* As1 Pd1 Se1 (P213), r2SCAN structure: DFT (r2SCAN) resistivity–mean free path product, constant-λ approximation 17.5 ×10⁻¹⁶ Ω m²
* the aqueous oxidation of the Ge-H bond of GeH(SiH3)F-H (a cluster model of SiGe) by H2O2, 3 further explicit waters, etchant at 1 mol/L, a second alternative to the lowest path found, multistep oxidation: ωB97M-V/SMD//B3LYP-D4 (remark: this method missed its lab check; rough, as a constrained structure stands in for a saddle; a closed shell was kept, though an open one is lower; probably too high, as this functional overestimates saddles with a long O-O bond; ωB97M-V's barriers for Ge and SiGe are far above those from measured etch rates) Δ‡G at 25 °C (greatest increase from the reactants or any preceding local minimum) 175.8 kJ/mol
* CF2 adsorbed on H-terminated Si(111), with one H on each top Si atom, coverage 0.87 per nm², intact: RPA+rSE@PBEsol//r2SCAN+rVV10 (remark: not checked against measurements; at best metastable, as a reacted form is lower in r2SCAN+rVV10) ΔE_ads (negative means binding) -0.10 eV
* wurtzite gallium nitride (P63mc), Cu replacing Ga, net spin 1 μB at charge -1 and 0 μB at charge -2: DD-r2SCAN + one-dimensional multiphonon theory with HSE06 coupling (remark: other routes probably dominate; such values missed their lab check badly, and real capture can be far faster) electron trapping cross-section at 300 K, direct multiphonon mechanism, trap charge -1 before capture 5.2e-19 cm²
* β-Si3N4(0001) with 6.0 NH2 and 6.0 NH per nm², band of the bend of NH bonded to two Si (the lower in wavenumber of 2 such; 2 modes per cell) at the reacting site before the step N-H* + MoF6 → N-MoF5* + HF, 1.5 nm² cell: DFT-PBEsol (remark: not checked against measurements; rough, from few k-points) sum of the two in-plane components of the infrared intensity per cell 57 km/mol
* P63mc 4H-SiC with 2.78% In occupancy of the C sublattice (1.3×10²¹ cm⁻³), periodic array of neutral dopants, site beside 4 Si (hexagonal), at the undoped r2SCAN lattice, site symmetry 3m, no spin-orbit coupling: DFT (r2SCAN) (remark: not checked against measurements; another form is close in energy, and other methods may prefer it) calculated doped-minus-undoped band gap difference using the host-like band edges 0.187 eV
* monoclinic hafnium oxide, Mg–N complex (Mg_{Hf}–N_{O}), charge 0, at a 3-fold site of O, C1 symmetry, atom: the defect's N, with 1 O, 2 Hf and 1 Mg as neighbours: DFT (r2SCAN) ωE (stiffest axis, all other atoms clamped) 792 cm^-1, ν̃_E (intermediate-stiffness axis, all other atoms fixed) 582 cm^-1, Einstein-oscillator wavenumber ν̃_E for one atom vibrating along its axis of smallest force constant in an otherwise rigid lattice 391 cm^-1
* undercoordinated O with one Hf neighbor near the interface of amorphous HfO2 on monolayer WSe2, 1.2 Å into the amorphous HfO2 from interface 1, total charge 0, reaction: O-H + H′2 → O-H′ + HH′: RPBE (remark: one path at one site in one model; more than one step, with one saddle converged; not checked against measurements) saddle-point energy measured from the neutral passivated site and a gas-phase H2 molecule at infinite separation 1.29 eV
* N vacancy with added F near the interface of pseudomorphic Al0.25Ga0.75N on GaN(0001), 1.6 Å into the GaN from interface 1, the Ga face, (0001), of GaN against Al0.25Ga0.75N: hybrid DFT (HSE06) (remark: one site in one model) net spin magnetic moment in charge state 0 0.00 Bohr magnetons, length of the shortest bond formed by the F atom, with Ga, charge state 0 1.917 Å, net atomic charge on the F atom from IAO population analysis, charge state 0 -0.45 e
* F-covered RuAl(110) at a coverage of 12.0 F atoms/nm², starting from the clean surface, 1.00 nm² cell: RPBE//r2SCAN+rVV10 (remark: a rebuilt layer, which a real surface needn't reach; r2SCAN+rVV10 missed its lab check on level shifts; r2SCAN+rVV10's magnetism here may be an artefact) φ 4.96 eV, ΔWF vs. unmodified surface 0.38 eV
* non-crystalline SiO2 bearing 4.1 surface OH groups per nm², reaction O-H* + SiH3Me → O-SiH2Me* + H2 (first ligand exchange), 1.45 nm² cell: HSE06-D3(BJ)//r2SCAN+rVV10 (remark: r2SCAN+rVV10 missed its lab check on barriers; one patch of a glass that a learned potential made) activation energy from the adsorbed state 1.65 eV, transition-state energy relative to the separated reactants 1.06 eV, transition-state energy relative to the adsorbed products 2.17 eV, overall barrier for reaction and desorption, taken as the largest uphill energy difference from any earlier to any later state 1.65 eV
* NH3 on Ni/Si-terminated NiSi(111): r2SCAN+rVV10//rev-vdW-DF2 (remark: the same calculation in rev-vdW-DF2 missed its lab check on binding energies) Gibbs adsorption energy within the harmonic approximation at 200 °C and 10 Pa -0.23 eV, Gibbs adsorption energy within the harmonic approximation at 300 °C and 10 Pa 0.00 eV, Gibbs adsorption energy within the harmonic approximation at 400 °C and 10 Pa 0.22 eV
* the gas-phase dissociation PdF3 → PdF2 + F: r2SCAN-D4//ωB97X-D3(BJ) (remark: not checked against measurements; a ground state's spin is unsure) energy required to break the bond at T = 0 K 2.38 eV
* the reaction CH3C(O)CHC(O)CHO* + O* → CH3C(O)CHC(O)CO* + OH* on Cu(111): rev-vdW-DF2 (remark: this method missed its lab check; the barrier may be too low, as DFT didn't follow the whole path) activation barrier from reactants adsorbed at infinite separation 0.97 eV
* one Zr atom on a free-standing 1H-MoS2 sheet missing one complete MoS_6 trigonal prism: r2SCAN+rVV10 (remark: not checked against measurements; the saddle is unconfirmed; may not be converged; the empty opening is metastable; leaving the opening costs more) through-sheet diffusion barrier from where the atom lands 0.44 eV
* 6-cation-layer α-Al2O3(11-20) slab (corundum, R-3c) in vacuum, indexed on a 4.8 × 4.8 × 13.0 Å cell, with 5 H2O taken up on each face per 36 Å² cell: r2SCAN+rVV10 (remark: not checked against measurements) cation Bader charge averaged over cation layer 1 on both sides (layer 1 = outermost) 2.52 e, cation Bader charge averaged over cation layer 2 on both sides (layer 1 = outermost) 2.52 e, cation Bader charge averaged over cation layer 3 on both sides (layer 1 = outermost) 2.52 e
* interstitial La in PSG, P/Si = 0.125, charge +1, Fermi level at mid-gap, mean over cells' lowest sites: r2SCAN+rVV10 on r2SCAN geometries (remark: not checked against measurements; the glass is a bond-switching model) solution energy relative to bulk La -3.46 eV, E_sol vs. isolated La atom -7.67 eV
* gas-phase dissociative electron attachment e⁻ + GeCpCl3 → GeCl3 + Cp⁻: B2GP-PLYP-D3(BJ)//ωB97X-D3(BJ) (remark: not checked against measurements) thermodynamic threshold energy at 0 K 0.86 eV
* gaseous Si(O)HMe, name: hydrido(methyl)oxosilicon: r2SCAN-D4//ωB97X-D3(BJ) (remark: not checked against measurements) vertical IP 10.10 eV, electron affinity E(optimized neutral) − E(optimized anion) 0.68 eV, vertical detachment energy (VDE) of the anion 1.48 eV
* amorphous In-Ga-Zn oxide (In:Ga:Zn = 4:2:3), O atom (bonded to 3 In and 1 Zn; 2.85 Å from the defect) at interstitial H (charge +1; as a hydroxyl; nearest metals Zn at 2.3 Å, Zn at 2.4 Å, In at 2.7 Å, In at 2.8 Å and Ga at 2.9 Å): LAK on r2SCAN geometries (remark: such values missed their lab check; a learned potential made the glass; the structure isn't a minimum in HSE06; includes a lasting rearrangement of the glass) ¹⁷O QCC (C_Q) -3.09 MHz
* amorphous HfO2 between Ti3AlC(001) electrodes, model's only Al atom bonded to four Ti and two O in the electrode in a stack: PBEsol on r2SCAN geometries (remark: atoms' shifts narrowly missed their lab check; one small model of the interface; the stack's own moments are left out; the frozen core made Al's shifts 12% off in test molecules) initial-state ΔEB(Al 2p) relative to the mean EB inside the electrode 0.33 eV
* gas-phase dissociative ionization e⁻ + TaCl4(NMe2) → TaCl3(NMe2)⁺ + Cl + 2 e⁻: PBE0-D3(BJ)//ωB97X-D3(BJ) (remark: not checked against measurements) thermodynamic threshold energy at 0 K 10.17 eV
* bare Ru(0001) surface, reaction Hf(OtBu)4 → Hf(OtBu)3* + OtBu* (Hf(OtBu)4 = tetrakis(tert-butoxo)hafnium) at a full inhibitor layer of acetic acid (bound by AcOH → C2H3O2* + ½ H2; 7.6 per nm²), 1.57 nm² cell, gas at 10 Pa: transition-state theory on optB88-vdW//r2SCAN+rVV10 (remark: not checked against measurements; a surface atom is drawn up, over an unknown barrier; from a constrained structure, not a true saddle; the final products' energy is unknown; the inhibitors move aside, over an unknown barrier; with estimated vibrations) log10 of the net turnover frequency in s⁻¹ at 150 °C, neglecting competing reactions -79.4, log10 of the net turnover frequency in s⁻¹ at 250 °C, neglecting competing reactions -65.3, log10 of the net turnover frequency in s⁻¹ at 350 °C, neglecting competing reactions -55.6
* Ge1 Mg1 Ni1 (Pnma): RPBE (remark: not checked against measurements) a-axis Drude plasma energy squared 12.0 eV², ħ²ω_p² (Drude, E ∥ b) 28.5 eV², squared Drude plasma frequency (ħω_p)² along c 18.1 eV²
* InGaZnO4 with an amorphous structure, Zn atom (with a share of the trapped electrons; neighbours O at 2.05, 2.07 and 2.09 Å; nearest metal Ga at 2.49 Å; 3.54 Å from the defect) at an O vacancy (charge 0; the missing O was bonded to 2 Ga and 1 Zn; nearest metals Ga at 2.3 Å, Zn at 2.7 Å, Ga at 3.1 Å, Ga at 3.2 Å and Zn at 3.5 Å): DFT (r2SCAN) (remark: a learned potential made the glass; includes a lasting rearrangement of the glass) defect-induced increase in the s-electron population of the atom's sphere 0.07
* 2:1:1 amorphous In-Ga-Zn oxide (In:Ga:Zn atomic ratio): HISS (remark: a learned potential made the glass; larger cells give narrower gaps) calculated electronic band gap, tail states included 3.26 eV
* bare TiN(100), reaction [C2H3O2]* + Hf(NMe2)4 → NMe2* + [C2H3O2]Hf(NMe2)3* (Hf(NMe2)4 = tetrakis(dimethylamido)hafnium) at a full inhibitor layer of acetic acid (bound by AcOH → C2H3O2* + ½ H2; 5.6 per nm²), less one molecule per cell,, 1.78 nm² cell: r2SCAN+rVV10 transition-state Bader charge of the reacting Ti atom 2.00 e, transition-state Bader charge of the reacting O atom -1.30 e, transition-state Bader charge of the reacting Hf atom 2.50 e, transition-state Bader charge of the reacting N atom -1.20 e
* TaF5 adsorbed on bare Co(0001), coverage 1.19 per nm², intact: r2SCAN+rVV10 (remark: this method missed its lab check; counts from the monomer, though the vapour can be largely dimers) ΔE_ads (negative means binding) -0.97 eV
* interstitial O near the interface of amorphous Al2O3 on amorphous InGaZn4O7, 1.4 Å into the amorphous Al2O3 from interface 2, bonded to 2 Al + 1 In at charge +1, bonded to 2 Al + 1 In at charge -2: DFT (r2SCAN) (remark: one site in one model; a metastable level in HSE06; the glass itself may hold the carrier; the defect moves or rebonds away from this site; its depth differs with its charge; the same calculation in HSE06 missed its lab check) ε(0/-1) − E_VBM, a-InGaZn4O7 0.73 eV, ε(-1/-2) − E_VBM, a-InGaZn4O7 0.37 eV
* decomposition of adsorbed Al(acac) to adsorbed Al and adsorbed acac on the (111) surface of rhodium, acac: acetylacetonate: harmonic transition-state theory on r2SCAN+rVV10//rev-vdW-DF2 (remark: the same calculation in rev-vdW-DF2 missed its lab check on barriers; the slab's lower magnetic state isn't used) log10 kf(200 °C) in s⁻¹ -5.3, log10 kf(300 °C) in s⁻¹ -2.5, log10 kf(400 °C) in s⁻¹ -0.4, log₁₀(k_−1/s⁻¹), reverse step, per site with θ = 1 for each reacting adsorbate, T = 300 °C 8.7
* amorphous ternary oxide containing gallium and zinc in a mole ratio of 5 to 1, O atom (bonded to 2 Ga and 1 Zn at 1.84 to 2.10 Å), defect-free, quenched sample 2: HSE06 on r2SCAN geometries (remark: such values missed their lab check; a learned potential made the glass) ¹⁷O QCC (C_Q) 5.25 MHz
* Al1 Cu1 (C2/m), Si replacing Cu, the 4i Cu site whose nearest neighbor is Al at 2.38 Å, cell with β = 125°: RPBE (remark: not checked against measurements) formation energy above that of the most favorable Si site, at the Cu-rich extreme where the formation energy of a native defect falls to zero 0.79 eV, formation energy above that of the most favorable Si site, at the Al-rich extreme where the formation energy of a native defect falls to zero 0.16 eV, defect formation energy relative to the lowest-energy Si site, with chemical potentials halfway between their extremes 0.40 eV